Calculated properties

1. [Cr(C2H7NO)(C2H8NO)(OH)(H2O)2]³⁺ dissolved in water, octahedral, quartet, ligand bound by 2 alcohol OH and 1 amine N, protonated at amine N and coordinated alcohol O ×2; ligand, in any protonation state: ethanolamine: B3LYP-D4/C-PCM with no outer waters highest harmonic vibrational frequency 3799 cm⁻¹
2. amorphous In-Ga-Zn oxide (In:Ga:Zn = 3:1:1), O atom (bonded to 4 In; 3.98 Å from the defect) at an O vacancy (charge 0; the missing O was bonded to 2 In and 2 Zn; nearest metals Zn at 1.6 Å, Zn at 1.8 Å, In at 1.8 Å, In at 2.5 Å and Zn at 3.7 Å): r²SCAN (remark: not checked against measurements; a learned potential made the glass; with the core hole its sign may differ) initial-state oxygen 1s core-electron binding energy minus its mean value in the film without defects 0.01 eV, O 1s binding energy shift in the initial-state approximation, relative to the same atom without the defect -0.16 eV
3. amorphous In-Ga oxide (In:Ga = 1:1), Ga atom (bonded to 4 O; 2.35 Å from the defect) at an O vacancy (charge +2; the missing O was bonded to 1 In and 2 Ga; nearest metals Ga at 2.1 Å, In at 2.3 Å, Ga at 2.4 Å, Ga at 3.0 Å and In at 3.5 Å): r²SCAN (remark: not checked against measurements; a learned potential made the glass; without the cell's charged background, about 0.2 eV higher per unit of positive charge; with the core hole its sign may differ) initial-state gallium 1s core-electron binding energy minus its mean value in the film without defects 0.20 eV, Ga 1s binding energy shift in the initial-state approximation, relative to the same atom without the defect 0.30 eV
4. HfZrO4 (Pc), Al–H defect pair (Al_Hf–H_i), polar orthorhombic phase, Hf and Zr in alternate (001) planes, charge -1, spin 1/2, about C1 symmetry, nucleus: O with 2 Hf at 2.13 to 2.26 Å and 2 Zr at 2.15 to 2.21 Å, 2.21 Å from the atom with the most spin: DD-PBE0 on HSE06 geometries (remark: this charge is never the stable one) isotropic part of the ¹⁷O hyperfine tensor -6.47 MHz, ¹⁷O dipolar hyperfine coupling T (A∥ = a_iso + 2T) -5.12 MHz, atomic spin population (Voronoi partitioning) 0.064 electrons
5. w-AlN, aluminum–nitrogen divacancy (V_Al–V_N), net spin 0 μB at charge 0 and 1 μB at charge -1: DD-r2SCAN mass-weighted displacement ΔQ between charge states 0 and -1 3.16 amu^½ Å, maximum displacement of any atom between the q = 0 and q = -1 geometries 0.43 Å
6. α-cristobalite SiO2(101) slab terminated by 4.9 single Si–OH groups per nm² of surface, etch step (*CH2)SiF3 + HF(g) + H2O(g) → *CH3 + H2O(g) + SiF4(g) (HF breaking the last Si-C back bond, with H2O as the proton's relay), 1.63 nm² cell: HSE06-D3(BJ)//r2SCAN+rVV10 with a CCSD(T) cluster correction (remark: r2SCAN+rVV10 missed its lab check on barriers) ΔE‡ relative to the adsorbed reactants 2.02 eV, transition-state energy minus the sum of the isolated reactant energies 0.74 eV, reverse activation energy relative to the adsorbed products 2.48 eV
7. adsorbate-free Ir(111), Si atom (in C8H20N2Si; bonded to 2 N, and to 2 Ir of the surface) of reacted SiH2(NHtBu)2 (split into C8H20N2Si (on Ir) and 2 × H (on Ir)), coverage 0.63 per nm²: r2SCAN ΔSCF on r2SCAN+rVV10 geometries (remark: its lab check passed, but had no case like this; other products may be lower) Si 2p3/2 core-level binding energy relative to EF (calibrated against one experimental peak) 99.91 eV
8. S substituting for Co at the coincidence interface of Si-terminated CoSi2(111) with Si-terminated 3C-SiC(111), substituting on the most open Co site, one solute atom per 1.10 nm², matched at 9:13 surface cells, rotated by 13.9°, SiC strained by 1.5% and 1.5%: r²SCAN (remark: not checked against measurements; an idealized interface, with no sites tried inside the SiC) ΔE_seg from a substitutional site in bulk CoSi2 (negative = attractive) 0.16 eV